Relaxed structures from a DFT study of interstitial O near the interface of Al2O3 on Al0.25Ga0.75N(0001)

They can include metastable forms and reference structures, such as a clean host or a free molecule. Learned potentials proposed many of the starting structures, and made any amorphous part.

A periodic cell (Al71Ga56H4N75O80, charge +2, net moment 2 μB), relaxed in r2SCAN:
286
Lattice="11.4785 0 0 -0.4415 11.47 0 -0.3357 -0.4538 23.5157" pbc="T T T"
N 3.487 0.881 0.017
N 5.572 3.174 0.044
N 2.526 3.994 0.125
N 10.946 4.789 0.109
N 7.837 5.489 0.069
N 0.805 10.079 0.055
N 0.355 1.68 0.181
N 8.716 2.393 0.16
N 4.708 6.283 0.204
N 6.913 8.583 0.183
N 6.532 0.158 0.328
N 1.733 7.071 0.276
N 10.041 7.831 0.323
N 3.944 9.321 0.253
N 9.112 10.913 0.34
Al 5.167 1.456 0.717
Ga 2.178 2.175 0.713
Ga 10.476 3.002 0.729
Ga 7.339 3.716 0.674
Ga 2.565 10.616 0.748
Ga 4.317 4.46 0.762
Ga 1.214 5.247 0.796
Ga 9.567 5.988 0.799
Ga 6.533 6.755 0.773
Al 3.482 7.565 0.837
Ga 0.354 8.342 0.837
Al 5.66 9.825 0.849
Ga 10.968 11.334 0.774
Al 8.28 0.713 0.88
Ga 8.661 9.069 0.875
N 5.158 1.391 2.673
N 2.143 2.162 2.699
N 10.515 2.96 2.694
N 7.383 3.725 2.687
N 4.307 4.483 2.732
N 6.514 6.79 2.739
N 3.392 7.549 2.732
N 5.654 9.879 2.743
N 2.555 10.659 2.719
N 10.972 11.363 2.72
N 8.239 0.669 2.782
N 1.231 5.293 2.758
N 9.606 5.992 2.762
N 0.391 8.293 2.785
N 8.719 9.053 2.793
Al 6.473 0.171 3.302
Al 3.429 0.925 3.322
Ga 0.359 1.689 3.336
Ga 8.734 2.495 3.305
Ga 5.627 3.19 3.31
Ga 2.539 3.968 3.331
Ga 7.824 5.499 3.348
Ga 4.745 6.275 3.343
Ga 3.862 9.35 3.332
Ga 9.203 10.841 3.297
Ga 10.947 4.733 3.37
Al 1.677 7.031 3.362
Ga 10.072 7.781 3.358
Ga 6.947 8.568 3.386
Ga 0.816 10.097 3.373
N 6.498 0.173 5.231
N 3.39 0.89 5.253
N 0.293 1.707 5.313
N 8.769 2.473 5.299
N 5.634 3.211 5.289
N 2.534 3.966 5.297
N 10.918 4.679 5.345
N 7.803 5.537 5.316
N 4.791 6.308 5.312
N 1.662 7.019 5.269
N 10.042 7.804 5.32
N 3.843 9.376 5.299
N 0.838 10.103 5.331
N 9.229 10.77 5.251
N 6.989 8.56 5.356
Ga 8.332 0.626 5.578
Ga -0.067 -0.105 5.921
Ga 5.148 1.439 5.877
Ga 2.078 2.189 5.93
Al 10.487 2.94 5.946
Ga 7.398 3.734 5.909
Ga 4.304 4.507 5.883
Ga 1.212 5.242 5.936
Ga 9.602 6.003 5.907
Al 6.522 6.804 5.9
Ga 3.422 7.567 5.899
Ga 0.348 8.306 5.917
Al 8.749 9.048 5.89
Ga 5.629 9.853 5.886
Al 2.554 10.62 5.908
N 8.622 0.34 7.544
N 4.247 4.508 7.837
N 6.513 6.846 7.799
N 8.779 9.012 7.809
N 2.586 10.603 7.822
N 0.023 -0.077 7.905
N 5.037 1.498 7.858
N 1.998 2.245 7.923
N 10.447 2.89 7.882
N 7.392 3.777 7.885
N 1.238 5.218 7.925
N 9.611 5.978 7.863
N 3.419 7.612 7.862
N 0.35 8.298 7.88
N 5.567 9.874 7.869
N 7.872 1.012 8.32
Ga 5.595 3.27 8.448
Ga 4.746 6.305 8.415
Ga 6.97 8.632 8.447
Ga 6.148 0.158 8.537
Ga 3.286 0.936 8.51
Al 2.553 3.972 8.483
Ga 10.919 4.722 8.515
Ga 7.816 5.588 8.476
Ga 1.676 7.036 8.504
Ga 10.085 7.724 8.513
Al 3.83 9.342 8.469
Ga 0.861 10.053 8.535
Ga 9.436 10.65 8.528
Al 0.296 1.683 8.555
Al 8.73 2.702 8.592
N 4.763 6.285 10.338
N 8.77 2.52 10.448
N 5.596 3.262 10.394
N 2.645 3.977 10.398
N 7.798 5.564 10.431
N 6.924 8.746 10.38
N 3.839 9.413 10.367
N 9.216 10.88 10.427
O 6.28 0.167 10.482
N 3.32 0.887 10.49
N 0.273 1.683 10.511
N 10.87 4.707 10.49
N 1.685 7.032 10.479
N 10.051 7.762 10.459
N 0.84 10.035 10.501
Ga 1.234 5.21 10.908
Ga 8.358 0.71 11.04
Ga 7.368 3.774 10.993
Al 4.365 4.579 11.007
Ga 6.485 6.887 10.979
Ga 3.476 7.59 10.989
Ga 8.735 9.094 11.036
Al 5.545 9.866 11.037
Ga 4.984 1.597 11.092
Ga 2.043 2.248 11.101
Al 10.478 2.965 11.109
Al 2.531 10.585 11.134
Ga -0.038 -0.182 11.213
Ga 9.534 6.019 11.208
Ga 0.331 8.249 11.166
H 7.949 0.497 12.497
O 1.171 5.008 12.728
O 6.597 7.386 12.728
O 7.313 3.38 12.79
O 4.738 4.772 12.76
O 3.878 7.499 12.782
O 9.065 8.958 12.836
O 5.31 9.952 12.753
O 4.706 2.034 12.887
O 10.398 2.993 12.91
O 2.567 10.773 12.912
O 1.853 2.444 13.005
O 8.99 6.099 13.026
O -0.261 10.728 12.995
O 0.229 7.871 13.052
Al 8.154 7.646 13.59
Al 5.674 3.401 13.684
Al 0.497 3.609 13.714
Al 5.319 8.32 13.733
Al 8.74 2.879 13.798
Al 3.994 6.054 13.813
Al 0.842 6.382 13.81
Al 4.125 10.769 13.883
Al 3.278 2.187 14.04
Al 10.572 9.176 13.988
Al 1.128 11.147 14.203
O 8.68 1.251 14.536
O -0.357 5.32 14.591
O 2.416 6.179 14.661
O 5.552 0.42 14.834
Al 9.34 5.704 14.832
O 6.967 8.577 14.77
O 4.151 3.549 14.864
O 5.113 6.792 14.919
O 4.237 9.322 14.888
O 3.112 0.662 14.985
O 9.616 7.603 14.988
O 0.442 0.802 15.067
O 6.713 2.915 15.105
O 9.039 3.953 15.1
O 0.732 9.633 15.118
O 9.473 10.198 15.123
Al 10.161 0.455 15.243
Al 7.059 1.084 15.449
O 0.901 3.357 15.424
O 7.525 5.858 15.524
Al 8.006 9.558 15.869
Al 6.516 7.242 16.033
Al 7.497 4.15 16.218
Al 4.535 0.765 16.387
Al -0.105 4.75 16.353
Al 2.361 6.37 16.434
O 7.284 11.037 16.423
Al 0.547 1.935 16.567
Al 4.344 3.877 16.615
Al 4.032 9.042 16.585
O 10.278 1.328 16.745
O 2.518 8.116 16.738
O 9.752 5.698 16.817
O 0.729 6.186 16.841
Al 0.985 9.113 16.782
Al 9.655 7.478 16.933
O 7.991 8.17 16.986
O 6.163 1.358 17.054
O 3.81 2.272 17.132
O 5.927 4.439 17.24
O 5.312 7.95 17.233
O 3.256 5.126 17.3
O 10.798 8.795 17.307
O 3.961 10.675 17.314
O -0.202 3.421 17.56
O 8.486 3.719 17.692
Al 7.166 0.306 17.957
O 1.506 1.323 17.991
Al 9.606 2.397 17.966
O 1.565 9.811 18.362
Al 9.076 5.257 18.579
O 8.491 1.121 18.669
Al 3.265 2.237 18.82
O 9.724 7.113 18.867
Al 5.065 7.583 18.957
Al 10.275 9.226 18.984
Al 1.519 -0.08 19.103
Al 5.886 4.552 19.072
O 5.902 10.715 19.101
O 2.104 3.594 19.214
O 8.676 10.028 19.214
Al 4.087 10.578 19.233
O -0.635 10.934 19.183
Al 0.281 3.364 19.346
Al 2.916 5.226 19.256
O 4.64 5.921 19.316
O 1.677 6.566 19.347
O 3.741 8.737 19.263
O 3.393 0.53 19.477
O 10.563 2.063 19.483
O 4.786 3.187 19.526
O 10.641 4.843 19.51
Al 1.944 8.371 19.523
Al 9.847 0.399 19.579
O 7.522 5.134 19.585
Al -0.182 6.579 19.703
Al 7.104 9.608 19.732
O 6.498 8.011 19.808
O 0.114 8.435 19.955
O 1.577 -0.348 21.022
O 6.7 1.977 21.227
O 0.541 3.519 21.225
O 3.028 5.042 21.18
O 3.981 10.53 21.198
O 9.291 0.526 21.304
O 2.045 8.58 21.343
O 3.399 2.203 21.432
Al 5.216 2.843 21.411
O 5.784 4.668 21.418
Al 3.175 0.375 21.547
O 8.922 3.759 21.474
Al 7.582 5.042 21.513
O 10.82 6.288 21.463
O 7.224 9.675 21.505
O 8.014 6.837 21.61
O 4.816 7.553 21.594
O 10.012 9.194 21.624
Al 0.47 9.511 21.62
Al 10.584 4.462 21.701
Al 6.618 7.985 21.748
Al 8.321 2.031 21.77
Al 2.231 3.552 21.756
Al 4.46 5.807 21.847
Al 3.665 8.916 21.9
Al 9.624 7.454 22.01
Al 8.738 10.391 22.03
H 0.02 1.213 22.675
H 6.23 -0.311 22.817
H 1.364 6.637 22.77

A periodic cell (Al71Ga56H4N75O80, charge -1, net moment 1 μB), relaxed in r2SCAN:
286
Lattice="11.4785 0 0 -0.4415 11.47 0 -0.3357 -0.4538 23.5157" pbc="T T T"
N 3.485 0.889 0.006
N 5.575 3.18 0.03
N 0.791 10.094 0.044
N 8.721 2.399 0.137
N 2.52 4 0.113
N 10.946 4.798 0.096
N 7.844 5.497 0.052
N 0.351 1.683 0.183
N 4.709 6.293 0.174
N 6.919 8.594 0.171
N 3.943 9.334 0.236
N 6.532 0.166 0.301
N 1.731 7.082 0.259
N 10.042 7.843 0.305
N 9.11 10.922 0.313
Al 5.17 1.46 0.715
Ga 2.175 2.182 0.716
Ga 10.474 3.009 0.735
Ga 7.349 3.722 0.673
Ga 4.315 4.471 0.747
Ga 2.556 10.625 0.741
Ga 1.214 5.256 0.795
Ga 9.571 6.001 0.797
Ga 6.534 6.76 0.761
Al 3.484 7.572 0.822
Ga 0.353 8.355 0.839
Al 5.661 9.837 0.843
Ga 10.952 11.341 0.795
Al 8.281 0.72 0.866
Ga 8.669 9.09 0.88
N 8.242 0.681 2.743
N 5.168 1.392 2.656
N 2.149 2.17 2.686
N 10.519 2.969 2.69
N 7.403 3.726 2.666
N 4.31 4.493 2.705
N 1.239 5.303 2.748
N 6.521 6.788 2.712
N 3.395 7.552 2.708
N 5.659 9.887 2.727
N 2.544 10.667 2.696
N 10.951 11.371 2.738
N 9.614 6.013 2.751
N 0.396 8.306 2.78
N 8.732 9.087 2.792
Al 6.503 0.18 3.32
Al 3.434 0.927 3.316
Ga 8.738 2.477 3.337
Ga 5.639 3.202 3.292
Ga 2.549 3.973 3.339
Ga 7.834 5.5 3.347
Ga 4.75 6.282 3.343
Ga 3.857 9.358 3.319
Ga 0.367 1.697 3.352
Ga 10.952 4.745 3.374
Al 1.684 7.043 3.368
Ga 10.074 7.804 3.376
Ga 6.96 8.567 3.373
Ga 0.81 10.114 3.396
Ga 9.168 10.886 3.377
N 6.525 0.169 5.216
N 3.395 0.886 5.222
N 5.656 3.228 5.239
N 0.322 1.717 5.309
N 8.796 2.476 5.293
N 2.554 3.967 5.291
N 10.938 4.701 5.332
N 7.822 5.537 5.299
N 4.801 6.314 5.299
N 1.671 7.03 5.264
N 10.046 7.834 5.324
N 7.012 8.538 5.311
N 3.825 9.377 5.258
N 0.836 10.124 5.342
N 9.185 10.828 5.326
Ga 5.159 1.448 5.831
Ga 5.63 9.818 5.835
Ga 8.306 0.678 5.884
Al 10.517 2.954 5.946
Ga 7.422 3.727 5.909
Ga 4.33 4.503 5.892
Ga 9.616 6.021 5.918
Al 6.541 6.797 5.902
Ga 3.434 7.581 5.921
Ga 0.358 8.323 5.941
Al 8.741 9.078 5.922
Al 2.566 10.629 5.935
Ga -0.08 -0.087 5.967
Ga 2.111 2.181 5.96
Ga 1.236 5.25 5.951
N 5.152 1.473 7.748
N 5.588 9.792 7.743
N 8.301 0.7 7.848
N 4.292 4.485 7.831
N 6.55 6.797 7.787
N 8.761 9.094 7.817
N 2.601 10.608 7.839
N -0.049 -0.055 7.924
N 2.088 2.212 7.938
N 10.518 2.898 7.853
N 7.456 3.689 7.859
N 1.273 5.22 7.921
N 9.635 6.009 7.858
N 3.444 7.622 7.865
N 0.363 8.317 7.887
Ga 6.486 0.147 8.208
Ga 5.646 3.204 8.441
Ga 4.768 6.296 8.415
Ga 6.963 8.616 8.442
Al 8.765 2.437 8.46
Al 2.594 3.961 8.489
Ga 10.93 4.718 8.507
Ga 7.853 5.516 8.464
Ga 1.698 7.053 8.517
Ga 10.07 7.794 8.508
Al 3.889 9.375 8.524
Ga 0.837 10.099 8.548
Ga 9.195 10.88 8.509
Ga 3.461 0.914 8.571
Al 0.356 1.684 8.553
O 5.878 -0.07 9.89
N 8.823 2.487 10.332
N 4.781 6.255 10.324
N 5.641 3.197 10.383
N 2.677 3.981 10.4
N 7.823 5.536 10.41
N 6.93 8.726 10.38
N 3.837 9.352 10.424
N 9.228 10.875 10.448
N 0.33 1.687 10.5
N 10.91 4.712 10.476
N 1.691 7.027 10.48
N 10.067 7.765 10.456
N 0.863 10.053 10.512
N 3.408 0.894 10.554
Ga 7.433 3.701 10.895
Ga 1.266 5.21 10.906
Ga 6.498 6.874 10.949
Al 10.502 2.952 11.049
Al 4.429 4.529 10.979
Ga 3.501 7.555 11.038
Ga 8.737 9.106 10.995
Ga 2.122 2.228 11.093
Ga 0.35 8.264 11.142
Al 5.632 10.019 11.067
Al 2.575 10.585 11.147
Ga -0.045 -0.178 11.189
Ga 5.245 1.427 11.169
Ga 9.551 6.009 11.17
Ga 8.524 0.767 11.298
N 6.762 0.34 11.82
H 9.444 1.048 12.548
O 7.415 3.331 12.741
O 4.851 4.748 12.711
O 6.569 7.236 12.737
O 5.209 9.617 12.746
O 1.23 5.068 12.751
O 3.77 7.228 12.842
O 9.021 8.949 12.826
O 10.467 3.13 12.868
O 4.657 2.135 12.953
O 1.839 2.495 12.997
O 9.015 6.106 13.005
O -0.242 10.712 12.989
O 2.593 10.79 12.97
O 0.218 7.913 13.061
Al 5.771 3.408 13.533
Al 8.111 7.619 13.55
Al 8.855 2.817 13.698
Al 0.534 3.653 13.684
Al 5.205 8.071 13.705
Al 0.847 6.434 13.811
Al 4.187 10.567 13.82
Al 3.913 5.761 13.938
Al 10.537 9.205 13.927
Al 3.259 2.32 14.044
Al 1.565 -0.256 14.197
O 8.595 1.287 14.631
O -0.358 5.383 14.622
O 5.453 0.315 14.801
O 3.924 3.881 14.836
Al 9.319 5.687 14.787
O 2.326 6.202 14.781
O 6.919 8.488 14.762
O 4.169 9.179 14.902
O 0.346 0.838 15.009
O 8.993 3.919 15.035
O 5.066 6.641 14.961
O 9.585 7.597 14.995
O 2.981 0.866 15.071
O 6.52 2.94 15.1
O 9.428 10.182 15.105
O 0.76 9.725 15.164
Al 10.088 0.439 15.25
Al 6.945 1.07 15.388
O 0.851 3.378 15.418
O 7.518 5.831 15.505
Al 7.952 9.504 15.823
Al 6.47 7.182 16.017
Al 7.46 4.125 16.157
Al 4.425 0.766 16.322
Al -0.143 4.737 16.349
O 7.213 10.979 16.377
Al 0.516 1.922 16.519
Al 2.268 6.368 16.526
Al 4.319 3.972 16.581
Al 3.979 9.005 16.595
O 10.268 1.255 16.781
O 9.71 5.68 16.811
O 2.441 8.111 16.834
Al 0.964 9.185 16.803
Al 9.627 7.472 16.9
O 6.093 1.315 17.002
O 0.676 6.094 17.04
O 7.96 8.153 16.992
O 3.819 2.351 17.096
O 5.909 4.484 17.24
O 5.274 7.92 17.234
O 10.787 8.788 17.301
O 3.893 10.667 17.283
O 3.248 5.174 17.376
O -0.261 3.386 17.541
O 8.443 3.692 17.654
Al 7.123 0.277 17.89
Al 9.568 2.375 17.935
O 1.486 1.334 17.964
O 1.552 9.853 18.396
Al 9.057 5.24 18.542
O 8.438 1.095 18.633
Al 3.265 2.266 18.775
O 9.71 7.112 18.856
Al 5.05 7.583 18.959
Al 10.252 9.207 18.975
Al 1.489 -0.046 19.107
Al 5.878 4.557 19.061
O 5.866 10.705 19.065
O 2.081 3.59 19.211
O 8.656 10.022 19.2
Al 4.046 10.591 19.194
O -0.659 10.928 19.186
Al 0.249 3.345 19.317
Al 2.909 5.225 19.271
O 3.729 8.744 19.262
O 4.642 5.928 19.373
O 1.692 6.574 19.405
Al 9.805 0.385 19.543
O 3.38 0.565 19.454
O 10.512 2.055 19.473
O 4.775 3.2 19.526
O 10.622 4.829 19.491
Al 1.93 8.38 19.516
O 7.52 5.125 19.575
Al -0.184 6.565 19.653
Al 7.077 9.615 19.709
O 6.488 8.014 19.801
O 0.104 8.43 19.936
O 1.559 -0.313 21.02
O 6.697 1.986 21.212
O 0.525 3.502 21.209
O 3.023 5.029 21.183
O 3.962 10.55 21.173
O 9.267 0.523 21.276
O 2.032 8.617 21.336
O 3.398 2.211 21.437
Al 5.213 2.85 21.415
O 5.788 4.67 21.419
O 10.814 6.285 21.434
Al 3.167 0.393 21.544
O 8.919 3.762 21.462
Al 7.583 5.047 21.507
O 7.208 9.687 21.483
O 8.01 6.846 21.594
O 4.809 7.573 21.588
O 10.002 9.198 21.599
Al 0.456 9.533 21.611
Al 2.216 3.546 21.748
Al 10.58 4.463 21.687
Al 6.615 7.996 21.742
Al 8.318 2.035 21.756
Al 4.461 5.817 21.815
Al 3.657 8.938 21.887
Al 9.627 7.454 21.992
Al 8.728 10.394 22.011
H 0.014 1.206 22.677
H 6.227 -0.302 22.79
H 1.351 6.645 22.754

A periodic cell (Al71Ga56H4N75O80, charge +1, net moment 1 μB), relaxed in r2SCAN:
286
Lattice="11.4785 0 0 -0.4415 11.47 0 -0.3357 -0.4538 23.5157" pbc="T T T"
N 3.487 0.883 0.016
N 5.572 3.174 0.043
N 2.525 3.995 0.123
N 10.944 4.79 0.11
N 7.838 5.491 0.069
N 0.8 10.084 0.057
N 0.351 1.68 0.189
N 8.716 2.394 0.157
N 4.708 6.286 0.202
N 6.915 8.588 0.187
N 6.531 0.161 0.323
N 1.733 7.074 0.274
N 10.038 7.836 0.325
N 3.945 9.325 0.254
N 9.11 10.916 0.335
Al 5.168 1.455 0.724
Ga 2.175 2.175 0.717
Ga 10.471 3.002 0.74
Ga 7.342 3.716 0.684
Ga 4.316 4.462 0.763
Ga 1.213 5.249 0.799
Ga 9.567 5.992 0.804
Ga 6.534 6.759 0.777
Al 3.483 7.568 0.84
Ga 0.353 8.345 0.841
Ga 2.562 10.618 0.751
Ga 10.958 11.335 0.79
Al 8.279 0.714 0.883
Ga 8.662 9.08 0.89
Al 5.661 9.832 0.858
N 5.162 1.39 2.677
N 2.142 2.165 2.696
N 10.507 2.961 2.7
N 7.387 3.724 2.69
N 4.307 4.487 2.727
N 6.516 6.795 2.738
N 3.392 7.553 2.731
N 5.656 9.889 2.75
N 2.551 10.661 2.715
N 10.958 11.364 2.735
N 8.237 0.672 2.772
N 1.23 5.295 2.756
N 9.606 5.999 2.761
N 0.392 8.295 2.784
N 8.721 9.07 2.807
Al 6.489 0.18 3.331
Al 3.428 0.926 3.324
Ga 0.356 1.692 3.342
Ga 8.727 2.478 3.334
Ga 5.627 3.193 3.313
Ga 2.54 3.97 3.334
Ga 4.746 6.278 3.347
Ga 3.864 9.356 3.337
Ga 10.944 4.735 3.375
Ga 7.825 5.5 3.353
Al 1.677 7.035 3.365
Ga 10.071 7.789 3.366
Ga 6.948 8.574 3.396
Ga 0.812 10.1 3.379
Ga 9.181 10.865 3.353
N 3.383 0.891 5.246
N 6.506 0.183 5.255
N 0.295 1.715 5.309
N 8.764 2.471 5.312
N 5.631 3.217 5.281
N 2.537 3.971 5.294
N 10.919 4.683 5.343
N 7.804 5.544 5.314
N 4.794 6.312 5.31
N 1.664 7.021 5.267
N 10.044 7.81 5.321
N 3.843 9.379 5.296
N 0.842 10.102 5.328
N 9.211 10.797 5.303
N 6.989 8.565 5.358
Ga 8.317 0.643 5.785
Ga -0.057 -0.099 5.931
Ga 5.139 1.444 5.879
Ga 2.077 2.194 5.934
Ga 7.398 3.738 5.907
Ga 4.307 4.51 5.888
Ga 1.213 5.244 5.94
Ga 9.604 6.007 5.914
Al 6.525 6.81 5.906
Ga 3.424 7.571 5.903
Ga 0.35 8.309 5.925
Al 8.75 9.054 5.904
Ga 5.629 9.861 5.902
Al 2.556 10.622 5.914
Al 10.484 2.942 5.952
N 8.644 0.394 7.703
N 5.013 1.508 7.838
N 4.253 4.511 7.837
N 6.522 6.847 7.801
N 8.79 9.002 7.806
N 2.604 10.601 7.823
N 0.08 -0.076 7.894
N 1.998 2.257 7.917
N 10.445 2.884 7.876
N 7.393 3.76 7.869
N 1.24 5.218 7.922
N 9.616 5.973 7.864
N 3.423 7.609 7.86
N 0.356 8.296 7.883
N 5.567 9.877 7.87
Ga 5.601 3.257 8.447
Ga 4.754 6.306 8.415
Ga 6.98 8.647 8.447
Ga 6.134 0.181 8.54
Ga 3.279 0.941 8.512
Al 2.559 3.977 8.482
Ga 10.918 4.71 8.519
Ga 7.82 5.573 8.473
Ga 1.68 7.034 8.505
Ga 10.086 7.724 8.517
Al 3.84 9.339 8.477
Ga 0.881 10.052 8.541
Ga 9.467 10.665 8.488
Al 0.299 1.683 8.551
Al 8.71 2.654 8.584
N 7.872 0.906 8.71
N 4.772 6.285 10.337
N 8.827 2.641 10.442
N 5.602 3.257 10.393
N 2.655 3.985 10.397
N 7.8 5.578 10.424
N 6.933 8.766 10.381
N 3.825 9.379 10.374
N 9.33 10.84 10.398
O 6.034 0.123 10.467
N 3.277 0.899 10.489
N 0.273 1.696 10.506
N 10.904 4.733 10.491
N 1.691 7.031 10.479
N 10.06 7.757 10.462
N 0.87 10.025 10.506
Ga 8.41 0.728 10.725
Ga 1.251 5.219 10.911
Ga 7.38 3.779 10.988
Al 4.378 4.577 10.998
Ga 6.497 6.903 10.963
Ga 3.478 7.578 10.993
Ga 8.757 9.116 11.024
Al 5.526 9.868 11.027
Ga 4.958 1.59 11.087
Ga 2.033 2.258 11.093
Al 10.501 2.997 11.107
Al 2.546 10.587 11.132
Ga -0.005 -0.185 11.202
Ga 9.541 6.018 11.194
Ga 0.339 8.249 11.158
H 7.878 0.521 12.165
O 1.186 5.014 12.738
O 6.606 7.363 12.725
O 7.312 3.4 12.794
O 4.736 4.768 12.756
O 3.874 7.473 12.791
O 9.076 8.957 12.833
O 5.326 9.905 12.753
O 4.699 2.043 12.89
O 10.419 3.008 12.914
O 2.594 10.786 12.921
O 1.852 2.452 13.006
O 9.002 6.094 13.023
O -0.233 10.727 12.995
O 0.238 7.877 13.057
Al 8.165 7.642 13.574
Al 5.675 3.405 13.67
Al 0.51 3.61 13.713
Al 5.325 8.284 13.723
Al 8.754 2.875 13.761
Al 3.984 6.03 13.823
Al 0.842 6.386 13.81
Al 4.156 10.726 13.859
Al 3.279 2.197 14.036
Al 10.584 9.189 13.968
Al 1.139 11.163 14.208
O 8.662 1.237 14.483
O -0.355 5.329 14.601
O 2.409 6.18 14.678
O 5.531 0.404 14.819
Al 9.336 5.693 14.824
O 6.972 8.558 14.765
O 4.139 3.57 14.864
O 5.116 6.767 14.922
O 4.243 9.296 14.886
O 3.081 0.701 15.015
O 9.612 7.595 14.992
O 0.426 0.81 15.052
O 6.688 2.906 15.108
O 9.03 3.938 15.087
O 0.749 9.65 15.129
O 9.481 10.196 15.116
Al 10.146 0.459 15.212
Al 7.045 1.076 15.417
O 0.899 3.362 15.429
O 7.527 5.845 15.533
Al 8.012 9.547 15.851
Al 6.518 7.232 16.028
Al 7.492 4.136 16.208
Al 4.512 0.762 16.372
Al -0.107 4.744 16.355
Al 2.352 6.364 16.447
O 7.282 11.028 16.395
Al 0.536 1.928 16.552
Al 4.344 3.878 16.613
Al 4.03 9.031 16.58
O 10.255 1.331 16.718
O 2.512 8.11 16.75
O 9.749 5.69 16.82
Al 0.987 9.123 16.786
O 0.728 6.166 16.878
Al 9.655 7.473 16.922
O 6.151 1.338 17.035
O 7.993 8.171 16.986
O 3.813 2.277 17.141
O 5.926 4.434 17.245
O 5.312 7.941 17.232
O 3.259 5.126 17.312
O 10.803 8.787 17.306
O 3.949 10.667 17.304
O -0.213 3.411 17.558
O 8.479 3.711 17.69
Al 7.162 0.292 17.93
O 1.488 1.315 17.981
Al 9.598 2.388 17.955
O 1.566 9.813 18.371
Al 9.075 5.251 18.573
O 8.484 1.105 18.653
Al 3.278 2.242 18.828
O 9.724 7.113 18.867
Al 5.064 7.58 18.956
Al 10.27 9.213 18.983
Al 1.511 -0.078 19.101
Al 5.888 4.551 19.072
O 5.897 10.707 19.085
O 2.102 3.588 19.216
O 8.672 10.02 19.212
Al 4.08 10.575 19.222
O -0.642 10.925 19.183
Al 0.274 3.355 19.34
Al 2.916 5.223 19.257
O 4.642 5.919 19.323
O 3.74 8.734 19.263
O 1.681 6.564 19.36
O 3.39 0.532 19.471
O 10.552 2.056 19.477
O 4.788 3.189 19.534
O 10.641 4.839 19.507
Al 1.942 8.37 19.527
Al 9.838 0.39 19.572
O 7.524 5.133 19.586
Al -0.183 6.575 19.7
Al 7.099 9.606 19.728
O 6.496 8.009 19.81
O 0.114 8.431 19.956
O 1.573 -0.343 21.021
O 6.701 1.979 21.225
O 0.537 3.512 21.222
O 3.029 5.037 21.181
O 3.978 10.532 21.192
O 9.285 0.524 21.298
O 2.044 8.587 21.346
O 3.397 2.202 21.43
Al 5.218 2.844 21.422
O 5.785 4.67 21.422
Al 3.173 0.375 21.549
O 8.922 3.759 21.474
Al 7.582 5.043 21.517
O 10.815 6.286 21.462
O 7.219 9.677 21.501
O 8.011 6.839 21.611
O 4.815 7.556 21.596
O 10.009 9.194 21.621
Al 0.466 9.515 21.623
Al 10.583 4.459 21.704
Al 8.321 2.031 21.772
Al 2.228 3.55 21.755
Al 4.46 5.809 21.846
Al 6.617 7.988 21.754
Al 3.665 8.921 21.902
Al 9.622 7.455 22.013
Al 8.735 10.391 22.029
H 0.012 1.209 22.682
H 6.226 -0.309 22.812
H 1.364 6.639 22.769
